With rev-vdW-DF2, we obtain for 1T-platinum diselenide [No. 164] (fixed PtS2 cell) a density of states within about 0.2 eV of the Fermi level of 0.303 states/eV per atom, a mean Fermi velocity of 4.936 10⁵ m/s, a shear modulus (Hill average) of 51.20 GPa, a Young's modulus (Hill average) of 135.0 GPa, an elastic constant C11 of 241.1 GPa and an elastic constant C12 of 108.1 GPa.
Calculations on intermetallic Ag2CuAl [No. 123] with rSCAN yield a theoretical band gap of 0.00 eV.
Calculations on the indium aluminum nitride InAl5N6 [No. 8] (uniaxial ε_[100] = -1.5%, ε_⊥ = 0) with GGA-PBEsol yield a theoretical smallest direct gap of 2.563 eV.
With r2SCAN+rVV10, we obtain for the lithium vanadium nickel oxide Li3VNi3O8 [No. 166] a net magnetic moment of 0.27 μB/atom.